Computed values

[RPBE//rev-vdW-DF2] the reaction Rh(CH2CHCH2)3* → Rh(CH2CHCH2)2* + CH2CHCH2* on Rh(111) precovered with 3.8 I per nm², 1.57 nm² cell (remark: this method puts whole depositions too far uphill): reaction energy (each species adsorbed separately) = -0.75 eV
[LAK on r2SCAN geometries] a-InGaZnO (In:Ga:Zn = 1:1:4), Zn atom (bonded to 4 O; 3.38 Å from the defect) at an O vacancy with one H 2.1 Å away (charge -1; as H on metal; the missing O was bonded to 1 Ga and 2 Zn; the metals nearest to the vacant site are Ga at 1.5 Å, Zn at 1.6 Å, Zn at 1.9 Å, Ga at 3.3 Å and Zn at 3.4 Å) (remark: such values missed their lab check; a learned potential made the glass; it may ionize in a larger cell; metals trap two of the electrons, and in HSE06 such forms are almost never as stable as charge +1): quadrupole coupling C_Q of ⁶⁷Zn = -19.9 MHz
[hybrid DFT (HSE06)] o-HfO₂ [Pca2₁], C–vacancy complex (C_{O}–V_{O}), charge +1, spin 1/2, on the O site with 4 Hf at a mean 2.18 Å and the O site with 4 Hf at a mean 2.18 Å, about C1 symmetry, nucleus: Hf with 5 O at 2.04 to 2.20 Å and 1 C at 2.18 Å, 2.18 Å from the atom with the most spin (remark: this charge is never the stable one; the electron may be partly the host's own; the isotropic part lacks core polarization): isotropic ¹⁷⁷Hf hyperfine coupling a = -22.9 MHz, axial ¹⁷⁷Hf hyperfine coupling b (A∥ = a + 2b) = 1.01 MHz
[r2SCAN+rVV10 with HSE06 band edges] rhombohedral Bi₂Te₃ [R-3m], I on the Te site, Wyckoff 3a site with 6 Bi neighbours, mean distance 3.27 Å, under the most favourable growth conditions, Δμ_I = -1.06 eV and Δμ_Te = -0.45 eV relative to the elemental phases (remark: not checked against measurements): formation energy with Fermi level at valence band top (charge +1) = 0.01 eV, formation energy with Fermi level in mid gap = 0.43 eV
[r2SCAN+rVV10//rev-vdW-DF2] dissociation of adsorbed CH₃OH into CH₂OH* and H* on Ru(10-15) bearing 1.2 2,3-dimethyl-1,3-butadiene per nm², 1.69 nm² cell, dmbd: 2,3-dimethylbutadiene (remark: the same calculation in rev-vdW-DF2 missed its lab check on clean surfaces' barriers; any barrier to entering the layer is left out): energy of the transition state relative to the gas-phase reactant = -0.78 eV
[DFT (r2SCAN)] unsaturated Ga bond with As_2O back-bonds near the interface of Al₂O₃ on cation-terminated In₀.₅Ga₀.₅As(001), 0.5 Å into the In0.5Ga0.5As from interface 1, the upper cation-terminated (001) face of In0.5Ga0.5As against Al2O3, total charge 0, reaction: among the atoms of Ga-H + HCl, a step that breaks Cl-H and forms In-Cl, Al-O and H-H (remark: one path at one site in one model; the H2 is bound to the site; the products have a lower arrangement; not checked against measurements): energy of the final state relative to the neutral passivated site alone and HCl in the gas = -0.07 eV
[transition-state theory on RPBE//r2SCAN+rVV10] hydroxylated monoclinic ZrO₂ (001) with a bridging OH density of 7.5 nm⁻², reaction O-Zr(C5H5)(NMe2)2* + H2O → O-Zr(C5H5)(NMe2)(OH)* + HNMe2 (co-reactant's ligand exchange; following O-H* + ZrCp(NMe2)3 → O-Zr(C5H5)(NMe2)2* + HNMe2; the grafted Zr is bonded to two O and one OH of the surface), cell area 1.07 nm² (remark: r2SCAN+rVV10 missed its lab check on barriers; a higher saddle may lie on the way; the barrier may be largely the molecule's release from another site): log10 of the rate of crossing the barrier in s⁻¹ (from the gas at 1 Torr, per free site, 100 °C) = -8.6, log10 of the rate of crossing the barrier in s⁻¹ (from the gas at 1 Torr, per free site, 200 °C) = -6.4, log10 of the rate of crossing the barrier in s⁻¹ (from the gas at 1 Torr, per free site, 300 °C) = -5.0, log10 of the rate of crossing the barrier in s⁻¹ (from the gas at 1 Torr, per free site, 400 °C) = -3.9
[optB88-vdW//rev-vdW-DF2] the reaction Mo((CH3)3CN)2(N(CH3)2)2(NH3)* → Mo((CH3)3CN)2(N(CH3)2)2(NH2)* + H* on Mo/N-terminated β-Mo2N(001) (remark: the same calculation in rev-vdW-DF2 missed its lab check; the program warned about an electronic state; a much lower path may exist): activation barrier from the adsorbed reactant = 2.43 eV